DFT results

Task: estimate the PET-MAD-S 1.6 (machine-learned potential) result for GaInNAs(112̄0) surface (P3m1) (d_slab = 5.6 Å).
Answer: surface energy 0.70 J/m²

Q: What does rVV10 give for a sheet of CoSBr (Pmmn) (2 layers)?
A: The work function is 5.90 eV.

Task: estimate the DFT (PBEsol) result for zinc on the aluminum site in AlSc₃N (Pm3̄m) (on 1 of 7 sublattice sites).
Answer: substitution energy 0.45 eV

Q: What does DFT (PBE) give for Ge₂MoCrTe₆ (R3)?
A: The density of states within about 0.2 eV of the Fermi level is 0.342 states/eV per atom, the spin polarisation near the Fermi level is 6.53 % and the largest spin moment on one atom is 3.090 μB.

Q: What does PBE+D3(BJ) give for ordered Sr₀.₅Ca₀.₅F₂(1 0 1) surface (P4/mmm) (d_slab = 6.5 Å)?
A: The calculated band gap is 6.54 eV.

Q: What does WC give for zirconium silicon selenide (ZrSiSe) (P4/nmm)?
A: The calculated band gap is 0.00 eV.

As measured, undoped In0.5Ga0.5As (alloy, F-43m) has a band gap of 0.81 eV.
Q: What does HSE06+D3(BJ) give for neutral antisite indium on the gallium sublattice (site 1 of 3) in ordered In₀.₅Ga₀.₅As (P1) (cell size N_atoms = 24)?
A: The calculated widest gap near the Fermi level is 0.676 eV and the calculated gap between filled and empty levels is 0.676 eV.

Task: estimate the DFT (PBE) result for RuVO₄ (Cmmm).
Answer: lattice constant a 6.579 Å, lattice constant b 6.673 Å, lattice constant c 2.799 Å, density 5.837 g/cm³, mean distance to the nearest neighbour 1.923 Å and shortest distance between two atoms 1.909 Å

Task: estimate the DFT (PBE) result for neutral antisite arsenic on the gallium sublattice (site 4 of 4) in ordered GaAs₀.₂₅Sb₀.₇₅ (P3m1) (cell size N_atoms = 32).
Answer: mean outward shift of the defect site's first shell of neighbours 0.086 Å and largest shift of a host atom 0.125 Å

Task: estimate the optB86b-vdW result for germanium on the aluminum site in lanthanum aluminum oxide (LaAlO₃) (Imma) (on 1 of 8 sublattice sites) (remark: doubtful: it includes the strain energy of another functional's geometry).
Answer: substitution energy 6.41 eV

Q: What does DFT (LDA) give for a neutral N vacancy (site 4 of 4) in Ge3Si3N8 (C2) (28-atom cell, from the pure elements) (remark: doubtful: it includes the strain energy of another functional's geometry)?
A: The formation energy is 4.92 eV.

Task: estimate the hybrid DFT (HSE06) result for the (010) surface of Ga2AlNAs2 (Imm2) (7.7 Å film).
Answer: calculated smallest direct gap 0.904 eV

Q: What does DFT (PBEsol) give for Sc₂Sb₂SeTe₅(0 1 0) surface (Cm) (d_slab = 8.0 Å)?
A: The calculated smallest direct gap is 0.322 eV.

Task: estimate the rev-vdW-DF2 result for palladium ditelluride (PdTe₂) (Pa3̄).
Answer: lattice constant a 6.639 Å

Task: estimate the DFT (PBE) result for WVN₂(112̄0) surface (P6̄m2) (d_slab = 4.2 Å).
Answer: calculated band gap 0.00 eV

Task: estimate the vdW-DF-cx result for tungsten(IV) oxide (WO₂) (P2₁/c).
Answer: density of states within about 0.4 eV of the Fermi level 0.211 states/eV per atom

Task: estimate the WC result for ordered PdSi₀.₂₅Ge₀.₇₅ (Pm).
Answer: density of states within about 0.4 eV of the Fermi level 0.279 states/eV per atom and energy of mixing from PdGe and PdSi in the Pnma structure 3.538 meV/atom

Task: estimate the RPBE+D3 result for Al₂GaInO₆ (R3).
Answer: volume 10.1 Å³ per atom

Q: What does DFT (PBEsol) give for Sn substituting for Fe in B2 CoFe (Pm-3m) (1 in 16)?
A: The substitution energy is 0.29 eV.

Q: What does DFT (PBE) give for hexagonal europium sesquioxide(0001) surface (d_slab = 11.9 Å)?
A: The magnetic moment is 2.40 μB per atom.

Q: What does DFT (PBEsol) give for the (100) surface of Sc3Ga2N5 (C2/m) (9.0 Å film)?
A: The ionization energy is 4.36 eV.

Q: What does DFT (LDA) give for neutral antisite boron on the copper sublattice in chalcopyrite CuBS₂ (32-atom supercell, elemental reference states) (remark: doubtful: it includes the strain energy of another functional's geometry)?
A: The formation energy is 4.39 eV.

Q: What does DFT (PBEsol) give for NbZrPb₂O₆ (Fm3̄m)?
A: The bulk modulus is 178 GPa.

Task: estimate the r2SCAN+rVV10 result for a sheet of CuSe (Pmmn) (4 layers).
Answer: density of states within about 0.2 eV of the Fermi level 0.419 states/eV per atom